Computed values

Calculations on Ir3SiO8 (space group Immm, no. 71) with r2SCAN yield a near-Fermi-level density of states (DOS, window half-width ≈ 0.4 eV) of 0.389 states/eV per atom.
Calculations on intermetallic Co2Ag2Cu (space group R3m, no. 160) with vdW-DF2 yield a magnetic moment per atom of 0.6 μ_B/atom.